Computed values

Q: What does r2SCAN meta-GGA give for the (001) surface of Mn3FeIr2 in Imma?
A: The E_vac − EF is 4.4 eV.

Q: What does r2SCAN meta-GGA give for the ThZr₂Fe₉(101̄1) surface in R3̄m?
A: The E_vac − EF is 3.3 eV.

Task: estimate the r2SCAN meta-GGA result for the (103) surface of Gd2CrNiSi4 in Pmmn.
Answer: E_vac − EF 3.5 eV

Task: estimate the r2SCAN meta-GGA result for the Ti₃W₆Co(110) surface in P4/mmm.
Answer: E_vac − EF 4.7 eV

Q: What does r2SCAN meta-GGA give for the ScZrO₃(011̄2) surface in R32?
A: The E_vac − EF is 1.6 eV.

Task: estimate the r2SCAN meta-GGA result for the (10-11) surface of Ti3Mn2Si3 in P63/mcm.
Answer: E_vac − EF 3.7 eV

Q: What does r2SCAN meta-GGA give for the V₄Rh(601) surface in C2/m?
A: The E_vac − EF is 3.8 eV.

Q: What does r2SCAN meta-GGA give for the HfTaOs₄Al₂(111) surface in P4/mmm?
A: The E_vac − EF is 4.3 eV.

Q: What does r2SCAN meta-GGA give for the MoFe₃Al₈(110) surface in P4/mmm?
A: The E_vac − EF is 4.4 eV.

Q: What does r2SCAN meta-GGA give for the C15b MgCu₄Sn(110) surface?
A: The E_vac − EF is 4.2 eV.

Task: estimate the r2SCAN meta-GGA result for the Y₄MgIrSi₂(321) surface in I4/mcm.
Answer: E_vac − EF 3.2 eV

Q: What does r2SCAN+rVV10 give for the (001) surface of NaCdInBi2 in P2/m?
A: The E_vac − EF is 3.6 eV.